Computed values

Crystal & Case & Method & Oxygen vacancy donor level below the conduction band minimum [eV] & Depth of the deepest CTL from the closest band edge [eV] \\
\hline
beta-MgMoO$_{4}$ & oxygen vacancy & r2SCAN, against HSE06's band edges & 1.81 & 2.50 \\